Simulation summary

Formula; Symmetry; System; Theory; Remark; Surface energy γ [J/m2]
VCr₂Mn(100) surface; I4/mmm, tetragonal; slab thickness = 6.0 Å; PET-OMat-S (machine-learned potential); -; 3.04
Sr2AsCl; R-3m; (11-20) surface, 6.7 Å film; GGA-PBEsol; -; 0.76
ordered InP₀.₂As₀.₈(001) surface; I4/mmm, tetragonal; slab thickness = 14.0 Å; r²SCAN; -; 0.39
FeZn(101) surface; P4/mmm, tetragonal; slab thickness = 10.5 Å; HSE; doubtful: it includes the strain energy of another functional's geometry; 1.47
BiGaO3; Pcca; (001) surface, 9.9 Å film; PET-OMat-S+D3(BJ) (machine-learned potential); -; 1.42
Zr6CN2; P-31m; (10-10) surface, 4.9 Å film; MACE-MPA-0 (machine-learned potential); -; 1.85
Pd₂Te(001) surface; I4/mmm, tetragonal; slab thickness = 16.5 Å; r2SCAN+rVV10; -; 1.46
V5Mo4Rh; P4/mmm; (101) surface, 11.9 Å film; HSE12s; doubtful: it includes the strain energy of another functional's geometry; 3.21
ordered Ga₀.₄Al₀.₆N(110) surface; I4/mmm, tetragonal; slab thickness = 8.2 Å; HSE; -; 1.25
CuZn3Ga; Cmcm; (010) surface, 23.0 Å film; PET-MAD-S 1.6 (machine-learned potential); -; 0.96
ThIrSi₃(100) surface; I4mm, tetragonal; slab thickness = 8.5 Å; r2SCAN+D3(BJ)-ATM+SOC; -; 1.57
Ga₃NPSb(112̄0) surface; P3m1, trigonal; slab thickness = 3.7 Å; GGA-PBEsol; -; 0.21
SrAu₂AgZn₂(112̄0) surface; P3̄m1, trigonal; slab thickness = 4.5 Å; HSE; doubtful: it includes the strain energy of another functional's geometry; 0.77
AuSn₅Sb₄(100) surface; I4/mmm, tetragonal; slab thickness = 4.2 Å; optB88-vdW; doubtful: it includes the strain energy of another functional's geometry; 0.32
scheelite-type KTcO₄(001) surface; -; slab thickness = 12.6 Å; SevenNet-l3i5 (machine-learned potential); -; 0.15
PdAgZn₂(110) surface; P4/mmm, tetragonal; slab thickness = 4.0 Å; r²SCAN; doubtful: it includes the strain energy of another functional's geometry; 1.17